ωB97M-V/SMD//B3LYP-D4 run on oxidation of the silicon model compound Si(SiH₃)F₂–H at the Si–H bond with HO₂⁻ in water, 3 more waters included explicitly, 1 mol dm⁻³ etchant, oxidation proceeds stepwise (remark: this method missed its lab check; no saddle was found, so a constrained structure stands in for it) finished: Gibbs energy of the first transition state relative to the separated reactants (Si-O forms, 25 °C) = 16.5 kJ/mol
PBE0-D3(BJ)/SMD//B3LYP-D4 run on aqueous oxidation of the Si-Si bond of SiH-Si across the dimer of a nine-atom cage cut from Si(100) and capped with H (a cluster model of silicon) by H2O2, 3 more waters included explicitly, 1 mol dm⁻³ etchant, oxidation proceeds stepwise (remark: this method missed its lab check; in ωB97M-V/SMD it lies below a neighboring minimum, so is no barrier from that side) finished: Gibbs energy of the first transition state relative to the separated reactants (Si-O forms and 2 H transfers, 25 °C) = 101.8 kJ/mol
DLPNO-CCSD(T)/CBS//B3LYP-D4 plus ωB97M-V/SMD solvation run on Si-Si scission by H2O(l) (Si model cluster: Si(SiH₃)₂F-SiH₃), extra explicit H2O: 3, medium: pure water, mechanism: associative (remark: this method missed its lab check; in ωB97M-V/SMD it lies below a neighboring minimum, so is no barrier from that side) finished: Gibbs energy of the first transition state relative to the separated reactants (Si-O forms and 2 H transfers, 25 °C) = 93.0 kJ/mol
ωB97M-V/C-PCM//B3LYP-D4 run on aqueous cleavage of the Sn-O bond of Sn(CH3)(OH)2-OSn(OH)2CH3 (a cluster model of a tin-oxo resist) by acetic acid, with 3 extra explicit water molecules and 1 M etchant, route where the new group first attaches to the metal (remark: this method missed its lab check; no saddle was found, so a constrained structure stands in for it; includes the metal's uptake of water; the metal may hold too few waters; forms with a further bridge, which can be much lower, were left out) finished: Gibbs energy of the first transition state relative to the separated reactants (Sn-O forms, 25 °C) = -0.5 kJ/mol, Gibbs energy of the second transition state relative to the separated reactants (Sn-O forms and Sn-O breaks, 25 °C) = -11.2 kJ/mol
ωB97M-V/C-PCM//B3LYP-D4 run on aqueous oxidation of the Si-H bond of Si(OSiH3)3-H (a cluster model of silicon's native oxide) by peracetic acid, 3 more waters included explicitly, 1 mol dm⁻³ etchant, oxidation proceeds stepwise (remark: this method missed its lab check; in ωB97M-V/SMD it lies below a neighboring minimum, so is no barrier from that side) finished: Gibbs energy of the first transition state relative to the separated reactants (Si-O forms and H transfer, 25 °C) = 82.7 kJ/mol
r²SCAN-D4/SMD//B3LYP-D4 run on H₃PO₄-assisted hydrolysis of the Si–N bond in the silicon nitride cluster model SiF₃-NH₂ in aqueous solution, plus 3 explicit H2O, etchant conc. 1 M, proceeding associatively (remark: this method missed its lab check; no saddle was found, so a constrained structure stands in for it) finished: Gibbs energy of the first transition state relative to the separated reactants (Si-O forms, 25 °C) = 28.1 kJ/mol
r²SCAN-D4/SMD//B3LYP-D4 run on Si–N scission of a water-solvated silicon nitride cluster (Si(NHSiH₃)F₂-NHSiH₃) by HF in combination with the H₃O⁺ cation, associative mechanism, 3 additional explicit waters, preformed etchant complex at 1 mol/L (remark: this method missed its lab check; a structure keeps a stray imaginary mode) finished: Gibbs energy of the first transition state relative to the separated reactants (Si-F forms and H transfer, 25 °C) = 38.8 kJ/mol
r²SCAN-D4/SMD//B3LYP-D4 run on Ge-Ge bond cleavage in GeHF₂-GeH₃ (a cluster model of germanium) by HF₂⁻ in aqueous solution, plus 3 explicit H2O, etchant conc. 1 M, proceeding associatively (remark: this method missed its lab check; no saddle was found, so a constrained structure stands in for it) finished: Gibbs energy of the first transition state relative to the separated reactants (Ge-F forms and H transfer, 25 °C) = 25.3 kJ/mol
LC-ωPBE-D3(BJ)/SMD//B3LYP-D4 run on the aqueous oxidation of the Si-H bond of Si(OSiH3)3-H (a cluster model of silicon's native oxide) by H2O2, 3 further explicit waters, etchant at 1 mol/L, multistep oxidation (remark: this method missed its lab check; in ωB97M-V/SMD it lies below a neighboring minimum, so is no barrier from that side) finished: Gibbs energy of the first transition state relative to the separated reactants (Si-O forms and 2 H transfers, 25 °C) = 79.9 kJ/mol
r²SCAN-D4/SMD//B3LYP-D4 run on Ge-Si bond oxidation in an aqueous medium with HO₂⁻ as the oxidant (SiGe represented by a GeH(SiH₃)(OH)-SiH₃ cluster), 3 more waters included explicitly, 1 mol dm⁻³ etchant, oxidation proceeds stepwise (remark: this method missed its lab check; the vibrations don't confirm a saddle) finished: Gibbs energy of the first transition state relative to the separated reactants (Si-O forms, 25 °C) = 21.8 kJ/mol
PBE0-D3(BJ)/SMD//B3LYP-D4 run on Ge-H bond oxidation by aqueous HO₂⁻ (SiGe cluster model GeH(SiH₃)F-H), 3 more waters included explicitly, 1 mol dm⁻³ etchant, oxidation proceeds stepwise (remark: this method missed its lab check; no saddle was found, so a constrained structure stands in for it) finished: Gibbs energy of the first transition state relative to the separated reactants (Ge-O forms, 25 °C) = 19.8 kJ/mol
PBE0-D3(BJ)/SMD//B3LYP-D4 run on Si-N bond breaking in silicon oxynitride (modeled by the cluster Si(OSiH₃)(NH₂)₂-NHSiH₃) by H2O with assistance from H₃PO₄ in aqueous solution, plus 3 explicit H2O, etchant conc. 1 M, proceeding associatively (remark: this method missed its lab check; no saddle was found, so a constrained structure stands in for it) finished: Gibbs energy of the first transition state relative to the separated reactants (Si-O forms, 25 °C) = 22.7 kJ/mol
ωB97M-V/SMD//B3LYP-D4 run on the aqueous cleavage of the Ge-O bond of GeF3-OSiH3 (a cluster model of SiGe's oxide) by OH⁻, 3 further explicit waters, etchant at 1 mol/L, associative path (remark: this method missed its lab check; no saddle was found, so a constrained structure stands in for it; in ωB97M-V/SMD it lies below a neighboring minimum, so is no barrier from that side) finished: Gibbs energy of the first transition state relative to the separated reactants (Ge-O forms and H transfer, 25 °C) = 34.7 kJ/mol
ωB97M-V/SMD//B3LYP-D4 run on OH⁻-mediated cleavage of the Si–O bond of SiF₂-O in cyclic SiF₂O(SiH₂O), a molecular model of strained SiO₂, in water, plus 3 explicit H2O, etchant conc. 1 M, proceeding associatively (remark: this method missed its lab check; no saddle was found, so a constrained structure stands in for it; in ωB97M-V/SMD it lies below a neighboring minimum, so is no barrier from that side) finished: Gibbs energy of the first transition state relative to the separated reactants (Si-O forms and H transfer, 25 °C) = 35.2 kJ/mol
ωB97M-V/C-PCM//B3LYP-D4 run on Ge–Si bond cleavage by aqueous OH⁻ in Ge(OSiH₃)(SiH₃)₂-SiH₃ (a cluster model of SiGe beneath its native oxide), plus 3 explicit H2O, etchant conc. 1 M, proceeding associatively (remark: this method missed its lab check; in ωB97M-V/SMD it lies below a neighboring minimum, so is no barrier from that side) finished: Gibbs energy of the first transition state relative to the separated reactants (Ge-O forms and H transfer, 25 °C) = 27.3 kJ/mol
ωB97M-V/C-PCM//B3LYP-D4 run on Ge-Si scission by HO₂⁻(aq) (no O-O scission in the anion, SiGe modeled as the cluster GeH₂(SiH₃)-SiH₃), with 3 extra water molecules treated explicitly, 1 mol L⁻¹ etchant, direct pathway involving no adduct (remark: this method missed its lab check; no saddle was found, so a constrained structure stands in for it) finished: Gibbs energy of the first transition state relative to the separated reactants (Ge-O forms and Ge-Si breaks, 25 °C) = 111.4 kJ/mol
ωB97M-V/C-PCM//B3LYP-D4 run on Hf–O bond cleavage in Hf(OH)₂F-OHf(OH)₃ (a cluster model of HfO₂) by H₂O₂ in aqueous solution with the reagent's O–O bond left intact, with 3 extra explicit water molecules and 1 M etchant, route where the new group first attaches to the metal (remark: this method missed its lab check; no saddle was found, so a constrained structure stands in for it; includes the metal's uptake of water; the metal may hold too few waters; forms with a further bridge, which can be much lower, were left out) finished: Gibbs energy of the first transition state relative to the separated reactants (Hf-O forms, 25 °C) = -71.4 kJ/mol
r²SCAN-D4/SMD//B3LYP-D4 run on rupture of the silicon-silicon bond in SiH(OSiH₃)(SiH₃)-SiH₃ (a molecular model of native oxide on Si) on attack by the OH⁻ ion in water, plus 3 explicit H2O, etchant conc. 1 M, proceeding associatively (remark: this method missed its lab check; in ωB97M-V/SMD it lies below a neighboring minimum, so is no barrier from that side) finished: Gibbs energy of the first transition state relative to the separated reactants (Si-O forms and H transfer, 25 °C) = 30.5 kJ/mol
ωB97M-V/C-PCM//B3LYP-D4 run on Si-Sn bond breaking by F⁻(aq) in SiGeSn modeled as a SiF₃-SnH₃ cluster, plus 3 explicit H2O, etchant conc. 1 M, proceeding associatively (remark: this method missed its lab check; no saddle was found, so a constrained structure stands in for it) finished: Gibbs energy of the first transition state relative to the separated reactants (Si-F forms, 25 °C) = 29.6 kJ/mol
ωB97M-V/C-PCM//B3LYP-D4 run on the aqueous cleavage of the Si-Br bond of SiH(SiH3)2-Br (a cluster model of silicon after a halogen's etch) by water (helped by HF), 3 further explicit waters, etchant at 1 mol/L, associative path (remark: this method missed its lab check; no saddle was found, so a constrained structure stands in for it) finished: Gibbs energy of the first transition state relative to the separated reactants (Si-O forms, 25 °C) = 32.5 kJ/mol
ωB97M-V/C-PCM//B3LYP-D4 run on HF-assisted hydrolysis of the Si–Cl bond in SiH₃-Cl in aqueous solution, plus 3 explicit H2O, etchant conc. 1 M, proceeding associatively (remark: this method missed its lab check; no saddle was found, so a constrained structure stands in for it) finished: Gibbs energy of the first transition state relative to the separated reactants (Si-O forms, 25 °C) = 31.0 kJ/mol
r²SCAN-D4/SMD//B3LYP-D4 run on aqueous cleavage of the Si-F bond of Si(OSiH3)3-F (a cluster model of fluorinated SiO2) by H3PO4, plus 3 explicit H2O, etchant conc. 1 M, proceeding associatively (remark: this method missed its lab check; in ωB97M-V/SMD it lies below a neighboring minimum, so is no barrier from that side) finished: Gibbs energy of the first transition state relative to the separated reactants (Si-O forms, 25 °C) = 45.1 kJ/mol
PBE0-D3(BJ)/SMD//B3LYP-D4 run on aqueous Ge–H oxidation of GeF₃-H with peracetic acid as the oxidant, 3 more waters included explicitly, 1 mol dm⁻³ etchant, oxidation proceeds stepwise (remark: this method missed its lab check; no saddle was found, so a constrained structure stands in for it; in ωB97M-V/SMD it lies below a neighboring minimum, so is no barrier from that side) finished: Gibbs energy of the first transition state relative to the separated reactants (Ge-O forms and H transfer, 25 °C) = 33.0 kJ/mol
PBE0-D3(BJ)/SMD//B3LYP-D4 run on the aqueous cleavage of the Si-Si bond of SiH(SiH3)F-SiH3 (a cluster model of silicon) by water, 3 further explicit waters, in pure water, associative path (remark: this method missed its lab check; in ωB97M-V/SMD it lies below a neighboring minimum, so is no barrier from that side) finished: Gibbs energy of the first transition state relative to the separated reactants (Si-O forms and 2 H transfers, 25 °C) = 60.1 kJ/mol
LC-ωPBE-D3(BJ)/SMD//B3LYP-D4 run on Si-Ge bond oxidation in SiGe (modeled as a SiH₂(OH)-Ge(GeH₃)₃ cluster) by peracetic acid (PAA) in aqueous solution, 3 more waters included explicitly, 1 mol dm⁻³ etchant, oxidation proceeds stepwise (remark: this method missed its lab check; in ωB97M-V/SMD it lies below a neighboring minimum, so is no barrier from that side) finished: Gibbs energy of the first transition state relative to the separated reactants (Si-O forms and H transfer, 25 °C) = 61.4 kJ/mol, Gibbs energy of the second transition state relative to the separated reactants (2 H transfers, 25 °C) = 55.4 kJ/mol
ωB97M-V/SMD//B3LYP-D4 run on the aqueous cleavage of the Si-O bond of Si(OSiH3)2(NH2)-OSiH3 (a cluster model of silicon oxynitride) by F⁻, 3 further explicit waters, etchant at 1 mol/L, associative path (remark: this method missed its lab check; in ωB97M-V/SMD it lies below a neighboring minimum, so is no barrier from that side) finished: Gibbs energy of the first transition state relative to the separated reactants (Si-F forms, 25 °C) = 33.8 kJ/mol
ωB97M-V/C-PCM//B3LYP-D4 run on AcOOH-mediated oxidation of the silicon model compound SiHF₂–SiH₃ at its Si–Si bond in water, 3 more waters included explicitly, 1 mol dm⁻³ etchant, oxidation proceeds stepwise (remark: this method missed its lab check; in ωB97M-V/SMD it lies below a neighboring minimum, so is no barrier from that side) finished: Gibbs energy of the first transition state relative to the separated reactants (Si-O forms and H transfer, 25 °C) = 35.3 kJ/mol
r²SCAN-D4/SMD//B3LYP-D4 run on aqueous cleavage of the Si-Si bond of SiF-Si under the dimer of a nine-atom cage cut from Si(100) and capped with H (a cluster model of silicon) by F⁻, plus 3 explicit H2O, etchant conc. 1 M, proceeding associatively (remark: this method missed its lab check; in ωB97M-V/SMD it lies below a neighboring minimum, so is no barrier from that side) finished: Gibbs energy of the first transition state relative to the separated reactants (Si-F forms, 25 °C) = 24.9 kJ/mol
LC-ωPBE-D3(BJ)/SMD//B3LYP-D4 run on aqueous cleavage of the Si-Si bond of SiF-Si at a corner of a ten-atom cage cut from silicon and capped with H, as on a (111) face (a cluster model of silicon) by F⁻, plus 3 explicit H2O, etchant conc. 1 M, proceeding associatively (remark: this method missed its lab check; in ωB97M-V/SMD it lies below a neighboring minimum, so is no barrier from that side) finished: Gibbs energy of the first transition state relative to the separated reactants (Si-F forms, 25 °C) = 40.1 kJ/mol
ωB97M-V/C-PCM//B3LYP-D4 run on oxidative attack of H₂O₂ on the Ga–P bond of the Ga(OH)₂(H₂O)–PH₂ cluster model of GaP in water, 3 more waters included explicitly, 1 mol dm⁻³ etchant, oxidation proceeds stepwise (remark: this method missed its lab check; probably too high, as this functional overestimates saddles with a long O-O bond; includes the metal's uptake of water; the metal may hold too few waters) finished: Gibbs energy of the first transition state relative to the separated reactants (P-O forms, O-O breaks and 2 H transfers, 25 °C) = 106.6 kJ/mol
ωB97M-V/SMD//B3LYP-D4 run on aqueous-phase scission of the indium–nitrogen bond in InCl₂(H₂O)-NH₂ (a molecular model for InN) by HBr, 3 more waters included explicitly, 1 mol dm⁻³ etchant with its components already associated, metal first takes up the new ligand (remark: this method missed its lab check; the vibrations don't confirm a saddle; includes the metal's uptake of water; the metal may hold too few waters) finished: Gibbs energy of the first transition state relative to the separated reactants (In-Br forms, 25 °C) = -32.3 kJ/mol
ωB97M-V/C-PCM//B3LYP-D4 run on oxidative attack of H₂O₂ on the Ge–Si bond of the GeH₂(SiH₃)–SiH₃ cluster model of SiGe in water, 3 more waters included explicitly, 1 mol dm⁻³ etchant, oxidation proceeds stepwise (remark: this method missed its lab check; in ωB97M-V/SMD it lies below a neighboring minimum, so is no barrier from that side) finished: Gibbs energy of the first transition state relative to the separated reactants (Si-O forms and 2 H transfers, 25 °C) = 109.5 kJ/mol